DFT results

Compound  Symmetry  Case  Method  Remark  Result
LaReO₄F₂  P2₁/c  -  r2SCAN+rVV10  -  volume 14 Å³ per atom
Ba₈Bi₃AsSe₂  C2  neutral selenium vacancy (V_{Se})  r2SCAN meta-GGA  -  change of the net moment by a vacancy 0.00 μB
CaLaTe2  P4/mmm  -  r2SCAN+rVV10  -  bulk modulus 51 GPa
CsHf₂Sb₂O  P4/mmm  -  r2SCAN meta-GGA  -  volume 28 Å³ per atom
Cu₂AuZn₃  Immm  (121) face  r2SCAN meta-GGA  -  work function 4.5 eV
LaIr₂Ge₂  P4/nmm  (104) face  r2SCAN meta-GGA  -  surface energy 1.4 J/m²
CaCoB2  Pnma  (101) surface  r2SCAN meta-GGA  -  work function 2.2 eV
RbCd₁₈Zn₁₇Se₃₅Cl  Pm  -  HSEsol  -  magnetic moment 0.0 μB per atom
W₉RuAs₈  P4/m  -  a learned potential, on a structure that the potential relaxed and DFT didn't  -  volume by a learned potential, on a structure that it relaxed and DFT didn't 16.61 Å³ per atom; formation energy by a learned potential, on a structure that it relaxed and DFT didn't -0.028 eV per atom; energy above rivals by a learned potential, on a structure that it relaxed and DFT didn't 124 meV per atom
Cs₂Sc₄S₅  P1̄  -  r2SCAN+rVV10  -  formation energy -1.9 eV per atom
LaAu₂Cd₉  I4₁/amd  -  r2SCAN meta-GGA  -  formation energy -0.3 eV per atom
Sn₃As₂O  Cm  -  r2SCAN meta-GGA  -  bulk modulus 40 GPa
VW₄Pb  I4/mmm  -  r2SCAN meta-GGA  -  formation energy 0.1 eV per atom
Gd₂MoO₆  C2/c  (421̄) face  r2SCAN+rVV10  -  semilocal electron affinity 3.97 eV; semilocal ionisation energy 6.33 eV
Cs₆Ta₅Nb(O₂)F₃₄  P1  -  r2SCAN+rVV10  -  formation energy -3.4 eV per atom
Li₈ThO₆  R3̄  -  r2SCAN meta-GGA  -  bulk modulus 83 GPa
PbCu₇Mn₄AlGe₃Se₁₆  P1  -  r2SCAN meta-GGA  -  largest atomic moment 4.28 μB; magnetisation 0.00 T; lead of parallel spins over the best other order -8 meV per magnetic atom
RhTl  P4/mmm  -  r2SCAN+rVV10  -  volume 17 Å³ per atom
Li4WO5  C2/c  -  r2SCAN meta-GGA  -  magnetic moment 0.0 μB per atom
Pt₅Cu  Cmmm  -  r2SCAN meta-GGA  -  density 19.55 g/cm³; energy above competing phases 6 meV/atom; cohesive energy 5.48 eV/atom; states at Fermi level 0.89 per eV per atom
TiPd₃Zn₂  P2/m  -  r2SCAN meta-GGA  -  shear modulus 38 GPa; Young's modulus 106 GPa
Cs₂BaCaH₆  Fm3̄m  -  DD-RSH-CAM with spin-orbit coupling  -  computed band gap 5.1 eV
KNbO₂  R3̄m  (101̄7) face  r2SCAN meta-GGA  perhaps lowered by a distortion  surface energy 0.3 J/m²
tungsten dioxide (WO₂)  P2₁  (010) face  r2SCAN+U  may be polar  surface energy 1.9 J/m²
B₃AsP₂  Cmc2₁  -  HSE06 hybrid DFT  -  computed band gap 1.8 eV
Mg₄InSbTe₄  Imm2  -  a search for surface states (r2SCAN)  may differ on a face or cut of like energy  computed reach of empty surface states into the gap 0.05 eV; computed reach of filled surface states into the gap 0.00 eV; computed part of the gap that surface states fill 0.05 eV
La2Sn  I4/mmm  (103) surface  r2SCAN+rVV10  -  surface energy 0.9 J/m²
ScPd₇  Cmmm  (001) face  r2SCAN meta-GGA  -  surface energy 1.6 J/m²
Zr5Pt2Cu3In3Sn2  C2  neutral Cu vacancy, Cu-rich  r2SCAN+rVV10  -  formation energy 1.9 eV
ferroelectric strontium bismuth tantalate  -  -  r2SCAN meta-GGA  -  shear modulus 69 GPa; Young's modulus 163 GPa
SrLaSiO3N  Pnma  -  HSE06 hybrid DFT  -  computed least direct gap 4.31 eV
RhGeTe  Pbca  -  r2SCAN meta-GGA  -  shear modulus 78 GPa; Young's modulus 191 GPa